First-principles data

formula & symmetry & system & method & surface energy [J/m2] \\
\hline
ScIr2B2 & I4/mmm & (112) surface & r²SCAN & 2.00 \\
MnFeCo2 & P4/mmm & (100) facet & r²SCAN & 2.61 \\